First-principles data

PBE gives Ru₂ThSi₂ [#139] a net magnetic moment of 0.0 μB/atom.
r2SCAN predicts that FeCsF₄ [#123] has a net magnetic moment of 0.0 μB/atom.
r2SCAN gives ZrTlF₅ [#14] a net magnetic moment of 0.0 μB/atom.
r2SCAN gives Pt₂RbGe₂ [#139] a net magnetic moment of 0.0 μB/atom.
r2SCAN+rVV10 gives PtLi₂Sb [#216] a net magnetic moment of 0.0 μB/atom.
r2SCAN predicts that BaSrPtHg [F-43m] has a net magnetic moment of 0.0 μB/atom.
r2SCAN predicts that KCd2Zn2P3 [R-3m] has a net magnetic moment of 0.0 μB/atom.
r2SCAN predicts that barium yttrium oxide [#62] has a net magnetic moment of 0.0 μB/atom.
r2SCAN predicts that Al₄CoTc [#180] has a net magnetic moment of 0.0 μB/atom.
HSE06 predicts that KCaN₉ [#166] has a net magnetic moment of 0.0 μB/atom.
PBE gives In₅Lu₃ [#63] a net magnetic moment of 0.0 μB/atom.
PBE predicts that BaTcSi [P4/nmm] has a net magnetic moment of 0.0 μB/atom.